- CoSi (P213), unsupported 0.76-nm-thick nanosheet with (111) faces, made, 12 atomic layers, unlike faces with the top one Co-terminated and cut 0.71 Å above the next Si layer, with 3 Cl atoms/nm² adsorbed in an ordered layer on the top face, 300 K, current along [10-1], by projection on atomic spheres: r²SCAN (remark: magnetic here, unlike the bulk, perhaps spuriously; functionals differ widely on its moments) ballistic conductance projected onto layer 12 from the top (Si), normalised to the total 1.7 %
- NbP (I41md), unsupported 0.66-nm-thick nanosheet with (112) faces, made, 6 atomic layers, unlike faces with the top one Nb-terminated, with 3.4 O atoms/nm² adsorbed in an ordered layer on the top face, 300 K, current along [1-10], by projection on atomic spheres: r²SCAN ballistic conductance projected onto layer 6 from the top (P), normalised to the total 2.7 %